{"formula": "CdSe", "sg": "P42/mnm", "case": "(110) surface, 7.9 Å film", "xc": "HSE06", "γ_surf [J/m^2]": 0.3}
{"formula": "RuNi5 intermetallic", "sg": "#59", "case": "(010) slab, 3.7 Å film", "xc": "HISS", "remark": "doubtful: it includes the strain energy of another functional's geometry", "γ_surf [J/m^2]": 1.7}
{"formula": "Au3Ga2Al intermetallic", "sg": "#59", "case": "(001) slab, 15.7 Å film", "xc": "r²SCAN", "γ_surf [J/m^2]": 0.8}
{"formula": "Rh2Pt3 intermetallic", "sg": "#139", "case": "(110) slab, 3.9 Å film", "xc": "r²SCAN", "γ_surf [J/m^2]": 2.3}
{"formula": "BaAuIn2Ge (barium gold indium germanide)", "sg": "#107", "case": "(100) slab, 4.7 Å film", "xc": "optB88-vdW", "remark": "doubtful: it includes the strain energy of another functional's geometry", "γ_surf [J/m^2]": 0.7}
{"formula": "C4NbSiTi2(11-20) surface", "sg": "#156", "case": "6.5 Å film", "xc": "PET-OMAD-S (machine-learned potential)", "γ_surf [J/m^2]": 2.0}
{"formula": "BaMgCu2", "sg": "P63/mmc", "case": "(10-10) surface, 7.8 Å film", "xc": "SOGGA", "remark": "doubtful: it includes the strain energy of another functional's geometry", "γ_surf [J/m^2]": 1.0}
{"formula": "Zr5RuCo4", "sg": "P4/mmm", "case": "(110) surface, 9.0 Å film", "xc": "r²SCAN", "γ_surf [J/m^2]": 2.0}
{"formula": "Ag7Cu2", "sg": "P-3m1", "case": "(10-11) surface, 9.7 Å film", "xc": "r²SCAN", "γ_surf [J/m^2]": 1.0}
{"formula": "MoReS2Te2(110) surface", "sg": "#44", "case": "5.0 Å film", "xc": "r²SCAN", "γ_surf [J/m^2]": 0.5}
{"formula": "WCrFeAl intermetallic", "sg": "#216", "case": "(110) slab, 6.2 Å film", "xc": "r²SCAN", "remark": "doubtful", "γ_surf [J/m^2]": 2.2}
{"formula": "Ti3Pd4In2", "sg": "P-3m1", "case": "(10-10) surface, 11.5 Å film", "xc": "PBEsol", "γ_surf [J/m^2]": 1.7}